Simulation summary

According to HSE06, AlIn2Y (P4/mmm) has a computed band gap of 0.00 eV.

At the PET-OMat-S (machine-learned potential) level, CaS2Y (R-3m) (remark: without LO-TO splitting) shows a highest zone-center phonon frequency of 276 cm-1.

At the MACE-MPA-0 (machine-learned potential) level, BiLaO2Se (P21/m) (+3% uniaxial strain along [001]) shows an energy relative to the unstrained cell of 5.350 meV/atom and a uniaxial stress, positive in tension of 2.624 GPa.

At the PBEsol level, AsGa2In3Sb4 (Imm2) shows a lowest optical phonon at the zone centre (negative if imaginary) of 32.55 cm⁻¹, a mean lattice thermal conductivity at 300 K of 8.812 W/(m K) and a mean lattice thermal conductivity at 300 K with a single isotope of each element of 8.865 W/(m K).